First-principles data

Compound, Space group, Method, Result
Y₄Ir₃Ag, R3̄m, DFT (r2SCAN), N_4d(EF) of Y in states/(eV·Y atom) 0.42; N_5d(EF) of Ir in states/(eV·Ir atom) 0.32; N_4d(EF) of Ag in states/(eV·Ag atom) 0.072
Ca2AgGe, Fm-3m, DFT (r2SCAN), N_3d(EF) of Ca in states/(eV·Ca atom) 0.42; N_4d(EF) of Ag in states/(eV·Ag atom) 0.048; N_4s(EF) of Ge in states/(eV·Ge atom) 0.015; N_4p(EF) of Ge in states/(eV·Ge atom) 0.73